* Fm-3m TiN(100) on Pm-3m CsCl(110): r²SCAN+rVV10 with HSE06 band edges (remark: this method failed a lab check: a barrier's change between two metals on one substrate) Schottky barrier height for electrons 1.84 eV, Schottky barrier height for holes 4.75 eV
* cubic TiN(100) covered by orthorhombic BaPd(010): r²SCAN+rVV10 separation work 0.723 J/m^2, shortest film–substrate distance 2.94 Å, contact potential difference (CPD) -0.607 eV
* 1L-PtSSe/1L-PdSe₂: r²SCAN+rVV10 with HSE06 band edges conduction band offset ΔEc (positive if lower in PdSe₂) -0.176 eV
* 1L-WTeSe/1L-GaS: HSE06 with r²SCAN's spin-orbit shift calculated bandgap of GaS 3.30 eV, calculated bandgap of WTeSe 1.49 eV
* tetragonal CaWO₄(101) covered by tetragonal TaO₂(100): r²SCAN+rVV10 shortest film–substrate distance 2.13 Å, dipole potential step across the interface 2.27 eV
* cubic Cu(100) covered by orthorhombic V₂C(110), lattice match 3: r²SCAN+rVV10 separation work 3.79 J/m^2, shortest film–substrate distance 2.33 Å, contact potential difference (CPD) -0.699 eV
* rhombohedral Fe₄Pt (space group R3̄m): DFT (r2SCAN) volume 12.7 Å3/atom
* Pna21 LiB3O5(100) on I-42d CuGaS2(110): r²SCAN+rVV10 separation work 0.589 J/m^2, shortest film–substrate distance 1.90 Å, dipole potential step across the interface -1.37 eV
* rhombohedral NaUN₂ (space group R3̄m): DFT (r2SCAN) shear elastic modulus 49 GPa, Young's modulus E 125 GPa
* cubic Sc₂O₃(110) covered by cubic Si(110): r²SCAN+rVV10 separation work 1.19 J/m^2, shortest film–substrate distance 1.70 Å, dipole potential step across the interface 2.73 eV
* monoclinic BiO₂(111̄) covered by orthorhombic InBr(110): r²SCAN+rVV10 separation work 1.55 J/m^2, shortest film–substrate distance 2.09 Å, dipole potential step across the interface -0.0868 eV
* hexagonal Zn(0001)/cubic InSb(110) interface: r²SCAN+rVV10 with HSE06 band edges (remark: this method failed a lab check: a barrier's change between two metals on one substrate) Schottky barrier height for electrons -0.159 eV, Schottky barrier height for holes 0.248 eV
* Fm-3m SrTe(100) on R-3 TiNb3O6(11-20): r²SCAN+rVV10 with HSE06 band edges valence band offset ΔEv (positive if lower in TiNb₃O₆) 0.649 eV, conduction band offset ΔEc (positive if lower in TiNb₃O₆) 1.50 eV
* HfTe₂/monolayer GaTe junction: r²SCAN+rVV10 unrelaxed work of adhesion 0.243 J/m^2, interfacial spacing 3.61 Å, work function Φ of the contact 4.89 eV, E_vac(with sheet) − E_vac(without sheet) -0.108 eV
* amorphous ZrO₂/CuMo interface: DFT (r2SCAN) (remark: a learned potential made the glass; this method failed a lab check: effective work function on HfO₂) effective work function 4.00 eV
* P42/mnm RuO2(110) on Fm-3m LiBr(100): r²SCAN+rVV10 shortest film–substrate distance 1.90 Å, dipole potential step across the interface 0.212 eV
* amorphous Mg₂Ta₂O₇ on top of 4H-SiC: r²SCAN with hybrid band edges (remark: a learned potential made the glass; this method failed a lab check: barrier for electrons) electron tunneling barrier 0.612 eV
* tetragonal Gd₂BiO₂(001)/tetragonal Sr₂ZnN₂(001) interface: r²SCAN+rVV10 with HSE06 band edges (remark: this method failed a lab check: a barrier's change between two metals on one substrate; 4f levels left out) Schottky barrier height for electrons 0.441 eV, Schottky barrier height for holes 1.18 eV
* orthorhombic Ta₃N₅(023) covered by tetragonal Bi₂O₂Se(101): r²SCAN+rVV10 separation work 1.02 J/m^2, shortest film–substrate distance 1.93 Å, dipole potential step across the interface -1.61 eV
* Al0.125Ga0.875As/Al0.625Ga0.375As0.1875P0.8125 on GaAs(001): HSE06+SOC conduction band offset ΔEc (positive if lower in Al₀.₁₂₅Ga₀.₈₇₅As) -0.167 eV, valence band offset ΔEv (positive if lower in Al₀.₆₂₅Ga₀.₃₇₅As₀.₁₈₇₅P₀.₈₁₂₅) 0.548 eV, calculated bandgap of Al₀.₁₂₅Ga₀.₈₇₅As 1.44 eV, calculated bandgap of Al₀.₆₂₅Ga₀.₃₇₅As₀.₁₈₇₅P₀.₈₁₂₅ 1.82 eV
* cubic AgI(111)B/trigonal PtS₂(0001) heterointerface: r²SCAN+rVV10 with HSE06 band edges valence band offset ΔEv (positive if lower in PtS₂) 0.253 eV, conduction band offset ΔEc (positive if lower in PtS₂) 1.33 eV
* hexagonal Ti₃Al(101̄0)/cubic GeTe(100) interface, lattice match 2: r²SCAN+rVV10 with HSE06 band edges (remark: this method failed a lab check: a barrier's change between two metals on one substrate) Schottky barrier height for electrons 0.0891 eV, Schottky barrier height for holes 0.192 eV
* TiSi₂(001) [Fddd] covered by cubic ThN(111): r²SCAN+rVV10 separation work 3.11 J/m^2, shortest film–substrate distance 2.86 Å, contact potential difference (CPD) 0.0997 eV
* amorphous HfO₂/MgNi interface: DFT (r2SCAN) (remark: a learned potential made the glass; this method failed a lab check: effective work function on HfO₂) effective work function 3.42 eV